{"compound": "GaP", "space_group": "R-3m", "method": "revPBE", "energy relative to the zinc blende structure [meV/atom]": 133.5}
{"compound": "CdS", "space_group": "P3121", "method": "DFT (LDA)", "remark": "doubtful", "energy relative to the zinc blende structure [meV/atom]": 28.51}
{"compound": "4H-SiC", "system": "relaxed from P63mc polymorph 1", "method": "DFT-PBE", "energy relative to the zinc blende structure [meV/atom]": -0.54}
{"compound": "BP", "space_group": "P63/mmc", "method": "DFT-r2SCAN", "remark": "doubtful: it includes the strain energy of another functional's geometry", "energy relative to the zinc blende structure [meV/atom]": 1339}